First-principles data

1. Mg6In12Ga (space group R-3): DFT (r2SCAN) plasma frequency 5.92 eV, rms Fermi velocity 8.90 ×10⁵ m/s, resistivity times mean free path 13.3 ×10⁻¹⁶ Ω m², lowest plasma frequency 5.91 eV, highest plasma frequency 5.94 eV, resistivity times mean free path along best axis 13.2 ×10⁻¹⁶ Ω m²
2. C1 Fe2 P2 Y2 (space group No. 12): DFT (r2SCAN) plasma frequency 2.17 eV, rms Fermi velocity 2.39 ×10⁵ m/s, resistivity times mean free path 27.8 ×10⁻¹⁶ Ω m², lowest plasma frequency 1.81 eV, highest plasma frequency 2.66 eV, resistivity times mean free path along best axis 20.8 ×10⁻¹⁶ Ω m²
3. Ba1 Cu2 F8 Rh1 (space group No. 12): r²SCAN+U plasma frequency 0.70 eV, rms Fermi velocity 0.68 ×10⁵ m/s, resistivity times mean free path 77.3 ×10⁻¹⁶ Ω m², lowest plasma frequency 0.24 eV, highest plasma frequency 0.97 eV, resistivity times mean free path along best axis 44.5 ×10⁻¹⁶ Ω m²
4. La3Ni2Ru (space group P4/mmm): DFT (r2SCAN) plasma frequency 3.85 eV, rms Fermi velocity 4.92 ×10⁵ m/s, resistivity times mean free path 17.2 ×10⁻¹⁶ Ω m², lowest plasma frequency 3.65 eV, highest plasma frequency 4.21 eV, resistivity times mean free path along best axis 16.1 ×10⁻¹⁶ Ω m²
5. Au2TeSe (space group Cm): r²SCAN+rVV10 plasma frequency 2.30 eV, rms Fermi velocity 5.66 ×10⁵ m/s, resistivity times mean free path 55.8 ×10⁻¹⁶ Ω m², lowest plasma frequency 1.29 eV, highest plasma frequency 2.72 eV, resistivity times mean free path along best axis 41.7 ×10⁻¹⁶ Ω m²
6. Cu2 K2 Mg1 Se4 (space group No. 12): DFT (r2SCAN) plasma frequency 2.29 eV, rms Fermi velocity 2.72 ×10⁵ m/s, resistivity times mean free path 27.2 ×10⁻¹⁶ Ω m², lowest plasma frequency 1.04 eV, highest plasma frequency 3.14 eV, resistivity times mean free path along best axis 15.5 ×10⁻¹⁶ Ω m²
7. Ba2 In4 Pt1 Rh1 (space group No. 38): DFT (r2SCAN) plasma frequency 3.64 eV, rms Fermi velocity 5.46 ×10⁵ m/s, resistivity times mean free path 21.4 ×10⁻¹⁶ Ω m², lowest plasma frequency 3.37 eV, highest plasma frequency 3.78 eV, resistivity times mean free path along best axis 20.0 ×10⁻¹⁶ Ω m²
8. Co3 Ga9 Sc2 (space group No. 15): DFT (r2SCAN) plasma frequency 3.06 eV, rms Fermi velocity 3.58 ×10⁵ m/s, resistivity times mean free path 20.5 ×10⁻¹⁶ Ω m², lowest plasma frequency 2.37 eV, highest plasma frequency 3.38 eV, resistivity times mean free path along best axis 17.4 ×10⁻¹⁶ Ω m²
9. Ag5 Bi1 (space group No. 65): DFT (r2SCAN) plasma frequency 5.98 eV, rms Fermi velocity 9.93 ×10⁵ m/s, resistivity times mean free path 14.2 ×10⁻¹⁶ Ω m², lowest plasma frequency 5.71 eV, highest plasma frequency 6.34 eV, resistivity times mean free path along best axis 12.9 ×10⁻¹⁶ Ω m²
10. NbPN3 (space group Amm2): DFT (r2SCAN) plasma frequency 2.11 eV, rms Fermi velocity 4.06 ×10⁵ m/s, resistivity times mean free path 45.6 ×10⁻¹⁶ Ω m², lowest plasma frequency 0.64 eV, highest plasma frequency 3.52 eV, resistivity times mean free path along best axis 16.5 ×10⁻¹⁶ Ω m²
11. Pd5 Sb1 Se2 (space group No. 139): r²SCAN+rVV10 plasma frequency 3.99 eV, rms Fermi velocity 4.52 ×10⁵ m/s, resistivity times mean free path 14.4 ×10⁻¹⁶ Ω m², lowest plasma frequency 2.43 eV, highest plasma frequency 4.57 eV, resistivity times mean free path along best axis 11.0 ×10⁻¹⁶ Ω m²
12. As1 La6 P2 S3 (space group No. 12): r²SCAN+rVV10 plasma frequency 4.04 eV, rms Fermi velocity 6.81 ×10⁵ m/s, resistivity times mean free path 21.2 ×10⁻¹⁶ Ω m², lowest plasma frequency 3.91 eV, highest plasma frequency 4.23 eV, resistivity times mean free path along best axis 19.6 ×10⁻¹⁶ Ω m²